{"formula": "Cs2TeI6", "sg": "Fm-3m", "case": "(111) surface, 20.1 Å film", "xc": "PW91", "electron affinity (EA) [eV]": 4.37}
{"formula": "SrMg2Bi2", "sg": "P-3m1", "case": "neutral magnesium antisite on the strontium site (MgSr), 30-atom cell", "xc": "PBEsol", "calculated highest occupied to lowest unoccupied eigenvalue gap [eV]": 0.181}
{"formula": "CoZnTe2", "sg": "P-3m1", "case": "(10-10) facet, 7.3 Å film", "xc": "PBEsol", "work function [eV]": 4.64}
{"formula": "indium mononitride", "case": "(11-20) facet, 10.6 Å film", "xc": "HSE06", "electron affinity (EA) [eV]": 4.74, "measured": "InN (P63mc): electron affinity 5.8 eV (approximate)"}
{"formula": "CsTlClI", "sg": "P4mm", "case": "(110) facet, 13.7 Å film", "xc": "r2SCAN", "electron affinity (EA) [eV]": 1.71}
{"formula": "W2Se3Te", "sg": "Cm", "case": "neutral tungsten antisite on the tellurium site (WTe), 24-atom cell", "xc": "rVV10", "remark": "doubtful", "total spin magnetic moment of the cell [Bohr magnetons]": 0.480, "maximum site-projected spin moment [Bohr magnetons]": 0.124}
{"formula": "molybdenum", "case": "(111) facet, 7.3 Å film", "xc": "r2SCAN", "work function [eV]": 4.08, "measured": "work function 4.3 eV (single crystal, (111) face, thermionic emission)"}
{"formula": "tetragonal perovskite CsAgF3", "case": "oxygen on the fluorine site (OF) (5-fold site), 8.33% O", "xc": "TPSS", "D(E) averaged from about 0.4 eV below to about 0.4 eV above E_F [states/eV per atom]": 0.374}
{"formula": "Zn5S4Te", "sg": "I-4m2", "case": "(100) facet, 3.9 Å film", "xc": "HSE06", "remark": "doubtful: the cells may differ in a second way, such as a distortion that only some of them made, so their differences needn't come from the stated change", "calculated smallest direct gap [eV]": 2.751}
{"formula": "LaScBiAlO6", "sg": "R3", "xc": "AM05", "formation energy per atom [eV atom⁻¹]": -2.67}
{"formula": "HfZrS4", "sg": "P21/m", "case": "(010) facet, 7.5 Å film", "xc": "PBEsol", "γ_surf [J m-2]": 0.85}
{"formula": "L10 AuAg", "sg": "P4/mmm", "case": "(101) facet, 7.2 Å film", "xc": "PBEsol", "remark": "doubtful: it includes the strain energy of another functional's geometry", "γ_surf [J m-2]": 1.02}